DFT results

Hf6Ni16Si7 [Fm-3m] / DFT (r2SCAN) / nearest-neighbour Ni–Si distance 2.31 Å / nearest-neighbour Hf–Ni distance 2.73 Å
La5Ga3 intermetallic [I4/mcm] / DFT (r2SCAN) / nearest-neighbour spacing d(Ga–Ga) 3.16 Å / nearest-neighbour La–Ga distance 3.16 Å / nearest-neighbour spacing d(La–La) 3.16 Å
Ca2Rh4ZnAs3 (calcium rhodium zinc arsenide) [P-4m2] / DFT (r2SCAN) / nearest-neighbour Rh–As distance 2.37 Å / nearest-neighbour Rh–Zn distance 2.47 Å / nearest-neighbour Ca–Rh distance 3.16 Å
C13H10F3NO2 [P-1] / r2SCAN+rVV10 / nearest-neighbour H–N distance 1.02 Å / nearest-neighbour C–H distance 1.08 Å / nearest-neighbour C–O distance 1.22 Å / nearest-neighbour C–F distance 1.34 Å / nearest-neighbour C–N distance 1.35 Å / nearest-neighbour spacing d(C–C) 1.36 Å
Cu4AgAu3 [I4/mmm] / DFT (r2SCAN) / nearest-neighbour Cu–Au distance 2.68 Å / nearest-neighbour Cu–Ag distance 2.69 Å
Ti3CoC (titanium cobalt carbide) [Cmcm] / DFT (r2SCAN) / nearest-neighbour Ti–C distance 2.11 Å / nearest-neighbour Ti–Co distance 2.46 Å
K2Na2LiReO6 [C2/m] / DFT (r2SCAN) / nearest-neighbour Re–O distance 1.86 Å / nearest-neighbour Li–O distance 2.16 Å / nearest-neighbour Na–O distance 2.31 Å / nearest-neighbour K–O distance 2.54 Å
BaCo(PO4)2 [R-3] / r2SCAN+U / nearest-neighbour P–O distance 1.52 Å / nearest-neighbour Co–O distance 1.87 Å / nearest-neighbour Ba–O distance 2.81 Å
Fr2TlFeF6 (francium thallium iron fluoride) [Fm-3m] / r2SCAN+U / nearest-neighbour Fe–F distance 1.95 Å / nearest-neighbour Tl–F distance 2.70 Å / nearest-neighbour Fr–F distance 3.31 Å
K2TlCeBr6 (potassium thallium cerium bromide) [P21/c] / r2SCAN+U / nearest-neighbour Ce–Br distance 2.91 Å / nearest-neighbour Tl–Br distance 3.25 Å / nearest-neighbour K–Br distance 3.31 Å
FrCr5S8 [C2/m] / DFT (r2SCAN) / nearest-neighbour Cr–S distance 2.36 Å / nearest-neighbour Fr–S distance 3.52 Å
BaCeP2 [R-3m] / r2SCAN+rVV10 / nearest-neighbour Ce–P distance 2.88 Å / nearest-neighbour Ba–P distance 3.27 Å
BaCa14Mg [Amm2] / DFT (r2SCAN) / nearest-neighbour Ca–Mg distance 3.82 Å / nearest-neighbour spacing d(Ca–Ca) 3.84 Å / nearest-neighbour Ba–Ca distance 3.90 Å
NaAuUS3 (sodium gold uranium sulfide) [Cmcm] / DFT (r2SCAN) / nearest-neighbour Au–S distance 2.31 Å / nearest-neighbour U–S distance 2.70 Å / nearest-neighbour Na–S distance 2.89 Å
Pd4Pt5Ga4 intermetallic [I4/m] / DFT (r2SCAN) / nearest-neighbour Pd–Ga distance 2.54 Å / nearest-neighbour Pt–Ga distance 2.55 Å
Pd2Cu2Zn7 intermetallic [Imm2] / DFT (r2SCAN) / nearest-neighbour Cu–Zn distance 2.48 Å / nearest-neighbour Pd–Zn distance 2.53 Å
Zr10Bi7 [P-31m] / DFT (r2SCAN) / nearest-neighbour Zr–Bi distance 2.90 Å / nearest-neighbour spacing d(Zr–Zr) 3.01 Å
C24H22Cl2CoN6O2 [P-1] / r2SCAN+rVV10 / nearest-neighbour N–H distance 1.02 Å / nearest-neighbour C–H distance 1.08 Å / nearest-neighbour C–O distance 1.23 Å / nearest-neighbour C–N distance 1.33 Å / nearest-neighbour spacing d(C–C) 1.38 Å / nearest-neighbour Co–N distance 2.18 Å
ScMgSb [P4/nmm] / DFT (r2SCAN) / nearest-neighbour Mg–Sb distance 2.87 Å / nearest-neighbour Sc–Sb distance 2.99 Å
Ca2NiP (calcium nickel phosphide) [Amm2] / DFT (r2SCAN) / nearest-neighbour Ni–P distance 2.23 Å / nearest-neighbour Ca–Ni distance 2.81 Å / nearest-neighbour Ca–P distance 2.87 Å
Mn3Pd4Zn intermetallic [I4/mmm] / DFT (r2SCAN) / nearest-neighbour Mn–Pd distance 2.67 Å / nearest-neighbour Pd–Zn distance 2.67 Å
Tl2MoSCl5 [I4mm] / r2SCAN+U+rVV10 / nearest-neighbour Mo–S distance 2.15 Å / nearest-neighbour Mo–Cl distance 2.42 Å / nearest-neighbour Tl–Cl distance 3.40 Å
RhAl5 [I4/mcm] / DFT (r2SCAN) / nearest-neighbour Rh–Al distance 2.42 Å
Rb2NpPuO6 (rubidium neptunium plutonium oxide) [Fm-3m] / DFT (r2SCAN) / nearest-neighbour Np–O distance 2.08 Å / nearest-neighbour Pu–O distance 2.23 Å / nearest-neighbour Rb–O distance 3.05 Å